First-principles data

non-crystalline Ga-Zn oxide of metal composition Ga:Zn = 5:1, Ga atom (bonded to 4 O and 1 H; to 4 O without the defect; 1.79 Å from the defect) at an O vacancy holding one H (charge -1; as H on metal; the missing O was bonded to 2 Ga and 1 Zn; nearest metals Ga at 1.6 Å, Ga at 1.6 Å, Zn at 2.3 Å, Ga at 2.9 Å and Ga at 3.1 Å)
functional: HSE06 on r2SCAN geometries
remark: such values missed their lab check; a learned potential made the glass; metals trap two of the electrons
quadrupole coupling C_Q of ⁷¹Ga: -18.2 MHz

amorphous In-Ga-Zn-O (In:Ga:Zn = 1:2:1), Ga atom (bonded to 4 O; 3.70 Å from the defect) at an O vacancy (charge 0; the missing O was bonded to 1 In and 3 Ga; nearest metals Ga at 1.4 Å, In at 2.0 Å, Ga at 2.3 Å, Ga at 2.6 Å and Ga at 3.5 Å)
functional: HSE06 on r2SCAN geometries
remark: such values missed their lab check; a learned potential made the glass
quadrupole coupling C_Q of ⁷¹Ga: 9.9 MHz

non-crystalline Ga-Zn oxide of metal composition Ga:Zn = 1:1, Ga atom (bonded to 4 O; 3.29 Å from the defect) at an O vacancy holding two H (charge 0; as two H on metals; the missing O was bonded to 2 Ga and 1 Zn; nearest metals Ga at 1.7 Å, Ga at 2.9 Å, Ga at 3.1 Å, Zn at 3.6 Å and Ga at 3.7 Å)
functional: r2SCAN
remark: such values missed their lab check; a learned potential made the glass; includes a lasting rearrangement of the glass
quadrupole coupling C_Q of ⁷¹Ga: 13.2 MHz
field-gradient asymmetry η: 0.45

non-crystalline In-Ga oxide of metal composition In:Ga = 1:5, Ga atom (bonded to 4 O; 3.36 Å from the defect) at an O vacancy (charge 0; the missing O was bonded to 3 Ga; nearest metals Ga at 1.4 Å, Ga at 1.8 Å, Ga at 2.2 Å, Ga at 3.4 Å and Ga at 3.4 Å)
functional: LAK on r2SCAN geometries
remark: such values missed their lab check; a learned potential made the glass
quadrupole coupling C_Q of ⁷¹Ga: 24.8 MHz

amorphous In-Ga-Zn-O (In:Ga:Zn = 2:1:3), Ga atom (bonded to 4 O; 3.38 Å from the defect) at an O vacancy with one H 2.2 Å away (charge -1; as H on metal; the missing O was bonded to 1 Ga and 2 Zn; the metals nearest to the vacant site are In at 1.6 Å, In at 1.8 Å, Ga at 2.5 Å, Zn at 2.6 Å and Zn at 3.2 Å)
functional: HSE06 on r2SCAN geometries
remark: such values missed their lab check; a learned potential made the glass; the structure isn't a minimum in HSE06; metals trap two of the electrons, and in HSE06 such forms are almost never as stable as charge +1; includes a lasting rearrangement of the glass
quadrupole coupling C_Q of ⁷¹Ga: 7.8 MHz

amorphous In-Ga-Zn-O (In:Ga:Zn = 1:4:1), Ga atom (bonded to 4 O; 3.68 Å from the defect) at an O vacancy holding one H (charge +1; as H on metal; the missing O was bonded to 1 In and 2 Ga; nearest metals Ga at 2.1 Å, In at 2.5 Å, Ga at 2.6 Å, Ga at 3.2 Å and Ga at 3.4 Å)
functional: LAK on r2SCAN geometries
remark: such values missed their lab check; a learned potential made the glass
quadrupole coupling C_Q of ⁷¹Ga: 20.2 MHz

non-crystalline Ga-Zn oxide of metal composition Ga:Zn = 1:5, Ga atom (bonded to 5 O; 2.62 Å from the defect) at interstitial H (charge -1; as H on metal; nearest metals Zn at 1.6 Å, Ga at 2.6 Å, Zn at 2.7 Å, Zn at 3.0 Å and Ga at 3.0 Å)
functional: LAK on r2SCAN geometries
remark: such values missed their lab check; a learned potential made the glass; usually not the lowest form at this charge; includes a lasting rearrangement of the glass
quadrupole coupling C_Q of ⁷¹Ga: -13.2 MHz

non-crystalline In-Ga oxide of metal composition In:Ga = 2:1, Ga atom (bonded to 5 O; 3.54 Å from the defect) at an O vacancy holding one H (charge -1; as H on metal; the missing O was bonded to 3 In and 1 Ga; nearest metals In at 1.9 Å, Ga at 2.1 Å, In at 2.1 Å, In at 2.6 Å and In at 3.3 Å)
functional: r2SCAN
remark: such values missed their lab check; a learned potential made the glass; the structure isn't a minimum in HSE06; it may ionize in a larger cell; metals trap two of the electrons, and in HSE06 such forms are almost never as stable as charge +1
quadrupole coupling C_Q of ⁷¹Ga: 15.4 MHz
field-gradient asymmetry η: 0.43

Ga2O3 in the amorphous state, Ga atom (bonded to 5 O; 4.00 Å from the defect) at an O vacancy holding one H (charge -1; as H on metal; the missing O was bonded to 3 Ga; nearest metals Ga at 1.4 Å, Ga at 1.5 Å, Ga at 2.6 Å, Ga at 2.8 Å and Ga at 3.4 Å)
functional: LAK on r2SCAN geometries
remark: such values missed their lab check; a learned potential made the glass; the structure isn't a minimum in HSE06; metals trap two of the electrons
quadrupole coupling C_Q of ⁷¹Ga: -16.6 MHz

amorphous In-Ga-Zn-O (In:Ga:Zn = 1:1:4), Ga atom (bonded to 4 O at 1.81 to 1.87 Å), pristine, quenched model 6
functional: LAK on r2SCAN geometries
remark: such values missed their lab check; a learned potential made the glass
quadrupole coupling C_Q of ⁷¹Ga: 11.4 MHz

amorphous In-Ga-Zn-O (In:Ga:Zn = 1:3:2), Ga atom (bonded to 4 O; 3.60 Å from the defect) at an O vacancy holding one H (charge -1; as H on metal; the missing O was bonded to 2 Ga and 1 Zn; nearest metals Ga at 1.6 Å, Zn at 1.7 Å, Ga at 1.9 Å, Ga at 2.9 Å and Zn at 3.4 Å)
functional: LAK on r2SCAN geometries
remark: such values missed their lab check; a learned potential made the glass; it may ionize in a larger cell; metals trap two of the electrons, and in HSE06 such forms are almost never as stable as charge +1
quadrupole coupling C_Q of ⁷¹Ga: 18.9 MHz

non-crystalline In-Ga oxide of metal composition In:Ga = 1:2, Ga atom (bonded to 5 O at 1.89 to 2.12 Å), pristine, quenched model 5
functional: r2SCAN with semicore states
remark: such values missed their lab check; a learned potential made the glass
quadrupole coupling C_Q of ⁷¹Ga: -23.7 MHz

amorphous In-Ga-Zn-O (In:Ga:Zn = 3:2:1), Ga atom (bonded to 6 O at 1.88 to 2.25 Å), pristine, quenched model 5
functional: r2SCAN with semicore states
remark: such values missed their lab check; a learned potential made the glass
quadrupole coupling C_Q of ⁷¹Ga: -15.6 MHz

amorphous Ga-Zn oxide (Ga:Zn = 2:1), Ga atom (bonded to 4 O and 1 H; to 4 O without the defect; 2.04 Å from the defect) at interstitial H (charge -1; as H on metal; nearest metals Ga at 1.6 Å, Ga at 2.0 Å, Ga at 2.5 Å, Ga at 3.1 Å and Zn at 3.4 Å)
functional: r2SCAN
remark: such values missed their lab check; a learned potential made the glass; usually not the lowest form at this charge
quadrupole coupling C_Q of ⁷¹Ga: -16.4 MHz
field-gradient asymmetry η: 0.84

amorphous In-Ga-Zn oxide (In:Ga:Zn = 10:1:1), Ga atom (bonded to 4 O and 1 H; to 4 O without the defect; 1.64 Å from the defect) at an O vacancy holding two H (charge 0; as two H on metals; the missing O was bonded to 2 Ga and 1 Zn; nearest metals Ga at 1.6 Å, Ga at 2.1 Å, Zn at 2.1 Å, Ga at 3.2 Å and In at 3.5 Å)
functional: LAK on r2SCAN geometries
remark: such values missed their lab check; a learned potential made the glass; includes a lasting rearrangement of the glass
quadrupole coupling C_Q of ⁷¹Ga: -11.2 MHz

amorphous In-Ga-Zn-O (In:Ga:Zn = 2:3:1), Ga atom (with a share of the trapped electrons; neighbours O at 1.89, 1.91 and 2.04 Å; nearest metal Zn at 2.62 Å; 1.51 Å from the defect) at an O vacancy (charge 0; the missing O was bonded to 2 Ga and 1 Zn; nearest metals Ga at 1.5 Å, Zn at 1.8 Å, In at 2.5 Å, Ga at 3.0 Å and Zn at 3.2 Å)
functional: HSE06 on r2SCAN geometries
remark: such values missed their lab check; a learned potential made the glass; the sign means little, as η is near 1
quadrupole coupling C_Q of ⁷¹Ga: -26.0 MHz
field-gradient asymmetry η: 0.92